Simulation summary

At the DFT (r2SCAN) level, the Mg_Zn defect in LiO₂RbZn [No. 12] (1 of 6 replaced) shows an a-axis length of 10.85 angstrom, a cell parameter along the b axis of 3.381 angstrom, a unit-cell parameter c of 8.418 angstrom, a mean dopant–neighbour distance over the 4 closest atoms of 1.983 angstrom and a change in cell volume per atom of 0.312 %.